Crystal, Space group, System, lab value, Theory, Remark, Formation enthalpy [eV atom⁻¹]
tetragonal CuMgAsBr, P4/mmm, -, -, PET-OMat-S (machine-learned potential), -, -0.29
trigonal ordered Ga0.5Al0.5N, P3m1, ordered P3m1 structure with 17% unlike-atom pairs, -, PW91, doubtful: it includes the strain energy of another functional's geometry, -0.98
Sc4InN5, I4/m, -, -, optB88-vdW, doubtful: it includes the strain energy of another functional's geometry, -1.76
monoclinic GeSi11, Cm, -, -, RPBE, doubtful: it includes the strain energy of another functional's geometry, 0.03
WTiC2, P3m1, -, -, DFT (PBEsol), -, 0.10
trigonal ordered Na0.5Li0.5Te, P3m1, -, -, WC, -, -0.67
orthorhombic TaSbO5, Cmmm, -, -, DFT (PBE), doubtful: it includes the strain energy of another functional's geometry, -1.87
CdMg3O4, Pm, -, -, DFT (r2SCAN), doubtful: it includes the strain energy of another functional's geometry, -2.42
Lu6Fe2In, Immm, -, -, DFT (PBE), -, -0.20
orthorhombic GaCo2O3F, Pnma, -, -, PBE+U, -, -1.77
ideal β-cristobalite GeO2, -, -, "GeO2 (phase not stated): formation enthalpy = -538 kJ/mol, or -1.86 eV/atom (298 K)", DFT-LDA, -, -1.79
KCu3S2, C2/m, -, -, DFT (PBEsol), -, -0.50